DFT results

crystal & system & theory & remark & ¹⁷O quadrupole coupling constant [MHz] & site spin magnetisation (Voronoi-cell integration) [electrons] \\
\hline
baddeleyite-type hafnium oxide & $\mathrm{Ir_{i}}$ center, charge 0, spin 1/2, about C1 symmetry, nucleus: O with 4 Hf at 2.06 to 2.38 Å, 2.54 Å from the atom with the most spin & r2SCAN on HSE06 geometries & this charge is never the stable one & -1.05 & 0.015 \\